Computed values

* CdTe<sub>4</sub>Zn<sub>3</sub> (P-43m), Sb replacing Te (Sb<sub>Te</sub>): the study of a defect (r²SCAN+rVV10, against HSE06's band edges, with one trapped carrier's self-interaction removed) ΔH<sub>f</sub> of the defect at E<sub>F</sub> = E<sub>VBM</sub> + E<sub>g</sub>/2 in its most favorable growth limit 0.33 eV
* kyanite (Al2SiO5) (P-1), interstitial F: the study of a defect (r²SCAN, against HSE06's band edges) ΔH<sub>f</sub> of the defect at E<sub>F</sub> = E<sub>VBM</sub> + E<sub>g</sub>/2 in its most favorable growth limit 3.59 eV, E<sub>f</sub>(F_i) at E<sub>F</sub> = E<sub>VBM</sub> + E<sub>g</sub>/2 with μ_F at its elemental value 0.44 eV
* Al3AsSe3 (Cmc21), Si on Al's site: the study of a defect (r²SCAN+rVV10, against HSE06's band edges, with one trapped carrier's self-interaction removed) ΔH<sub>f</sub> of the defect at E<sub>F</sub> = E<sub>VBM</sub> + E<sub>g</sub>/2 in its most favorable growth limit 0.92 eV
* Bi<sub>4</sub>Br<sub>21</sub>Sb<sub>3</sub> (R-3), Pb replacing Bi (Pb<sub>Bi</sub>): the study of a defect (r²SCAN+rVV10, against HSE06's band edges, with one trapped carrier's self-interaction removed) ΔH<sub>f</sub> of the defect at E<sub>F</sub> = E<sub>VBM</sub> + E<sub>g</sub>/2 in its most favorable growth limit 0.34 eV